TlBa₂SbO₆ (Fm3̄m, cubic) by DFT (r2SCAN) → compression modulus 134 GPa
SrCd₂ (Imma, orthorhombic) by DFT (r2SCAN) → compression modulus 36 GPa
Ca2VO3 (C2/m) by r2SCAN+U → compression modulus 135 GPa
Pt₁₁InGe₂₄ (P2/m, monoclinic) by DFT (r2SCAN) → compression modulus 109 GPa
TaRu (P4/mmm, tetragonal) by DFT (r2SCAN) → compression modulus 270 GPa
Sc₂GaS (P6₃/mmc, hexagonal) by r2SCAN+rVV10 → compression modulus 90 GPa
TlBiO₃ (R3̄, rhombohedral) by DFT (r2SCAN) → compression modulus 30 GPa
Sr₂Ag₂Al (Fdd2, orthorhombic) by DFT (PBEsol) → compression modulus 41 GPa